Calculated properties

| Formula | System | Method | Remark | Simultaneous adsorption energy of both reactant molecules (below zero when bound) [eV] | E_rxn (non-interacting products minus non-interacting reactants) [eV] | Reaction energy from separated reactants to adsorbed products [eV] | Total desorption energy of the two gaseous products [eV] |
|---|---|---|---|---|---|---|---|
| α-cristobalite SiO2 (101) slab, NH2 coverage 4.9 nm⁻² | etch step (*O)3Si(NH2) + HF(g) + HF(g) → (*O)3SiF + HF(g) + NH3(g) (HF replacing NH2, with a second HF as the proton's relay), computational cell spanning 1.63 nm² in the surface plane | HSE06-D3(BJ)//r2SCAN+rVV10 with a CCSD(T) cluster correction | not checked against measurements; the surface is metastable, as it has a lower form | -1.28 | -0.68 | -1.45 | 0.77 |